Crystal, System, Functional, Remark, Decadic logarithm of the uptake rate ratio r(Cu(111))/r(HfO2) at 150 °C, Decadic logarithm of the uptake rate ratio r(Cu(111))/r(HfO2) at 250 °C, Decadic logarithm of the uptake rate ratio r(Cu(111))/r(HfO2) at 350 °C
clean copper (111) versus OH-terminated amorphous HfO2 (6.7 OH/nm²), "initial uptake of isopropoxodimethylaluminium with no inhibitor, precursor at 10 Pa", transition-state theory on r²SCAN+rVV10 (no better than guessing on published processes), "this method missed its lab check on sticking probabilities; first steps on ideal surfaces, not a film's selectivity; one patch of a glass that a learned potential made; this approach missed its lab check on selectivity; uptake on Cu(111) may be too high; uptake on HfO2 may be too high", 0.0, 0.0, 0.0